DFT results

## gas-phase ligand exchange Ir(acac)(CO)2 + Al(CH3)2Cl → IrCl(CO)2 + Al(acac)(CH3)2, acac: acetylacetonate
ωB97X-D3(BJ) results
d(Ir-O) for the reacting bond of reactant 1: 2.04 angstrom
Mayer's bond order for the reacting iridium-oxygen bond in the first-listed reactant: 0.94
Hirshfeld partial charge on the Ir atom of the first reactant: 0.09 e
d(Al–Cl) of the reacting bond in the second reactant: 2.11 angstrom
BO_Mayer(Al–Cl) of the reacting bond in reactant 2: 1.14
Hirshfeld charge on Al in the second reactant: 0.58 e

## gaseous IrOCl⁺, doublet, cation of: chlorooxoiridium
ωB97X-D3(BJ) results
Ir-O internuclear distance: 1.620 angstrom
Ir-Cl internuclear distance: 2.112 angstrom
angle between the Ir–Cl and Ir–O bonds: 145 °

## gaseous Ir(thd)(chd), chd: 1,3-cyclohexadiene, thd: 2,2,6,6-tetramethyl-3,5-heptanedionato
PBE0-D3(BJ) results
distance from the central Ir to the ligand O atom: 2.022 angstrom
d$_{min}$(Ir-C), central atom to ligand: 2.069 angstrom
maximum Ir-C distance between the central atom and its ligands: 2.103 angstrom
intrinsic atomic orbital (IAO) charge of the central Ir atom: 0.70 e
q$_{Bader}$(Ir), central atom: 0.77 e

## gaseous Ir(acac)3, name: tris(acetylacetonato)iridium
ωB97X-D3(BJ) results
distance from central Ir to ligand O: 2.014 angstrom
min ∠O-Ir-O: 88 °
largest O–Ir–O bond angle: 176 °